TlCr2Te4 (Fd-3m, cubic); r2SCAN; ΔE_f -0.38 eV per atom
Cs2KScBr6 (Fm-3m, cubic); r2SCAN; ΔE_f -2.05 eV per atom
Tl2CdBr4 (P4_2/mcm, tetragonal); r2SCAN; ΔE_f -0.98 eV per atom
Ba2LaRuO6 (P1); r2SCAN; ΔE_f -2.58 eV per atom
MgTa2Si2 (P4/mbm, tetragonal); r2SCAN; ΔE_f -0.33 eV per atom
spinel Ni2CoO4 (Fd-3m, cubic); r2SCAN+U; ΔE_f -1.13 eV per atom
RbCrS2 (R-3m); r2SCAN; ΔE_f -1.22 eV per atom
YSnSe2Cl (Pnma, orthorhombic), non-spin-polarized; PBE; ΔE_f -1.42 eV per atom
beta-NaLiSO4 (P31c, trigonal); r2SCAN; ΔE_f -2.01 eV per atom
ZrSiSe (P4/nmm); r2SCAN+rVV10; ΔE_f -1.24 eV per atom
LaYB2N4 (R32, rhombohedral); r2SCAN+rVV10; ΔE_f -1.62 eV per atom
Mg6FeO8 (Fm-3m, cubic); r2SCAN+U; ΔE_f -2.71 eV per atom
CaSi2B2O8 (Pnma, orthorhombic); r2SCAN; ΔE_f -2.99 eV per atom
Cu4Mn7O16 (Pm, monoclinic); r2SCAN; ΔE_f -1.67 eV per atom
RbAgO2 (Cmcm); r2SCAN+rVV10; ΔE_f -0.78 eV per atom
K2MnSiO5 (P2_1, monoclinic); r2SCAN+U; ΔE_f -2.28 eV per atom